Simulation summary

Task: estimate the DFT-PBEsol result for ordered Sn0.25Si0.75O2 (#3).
Answer: theoretical band gap 3.71 eV

Task: estimate the DFT-HSE06 result for a 2D form of SnSiS2Se2 (#6) (2 layers).
Answer: theoretical band gap 0.76 eV

When CdSe (P63mc) is measured, the band gap is 1.75 eV (n-type).
Task: estimate the DFT-PBEsol result for a (11-20) slab of CdSe (#194) (8.1 Å film).
Answer: theoretical band gap 0.78 eV

Q: What does DFT-PBEsol give for a (010) slab of Ta2NbTe6 (#12) (5.4 Å film)?
A: The theoretical band gap is 0.00 eV.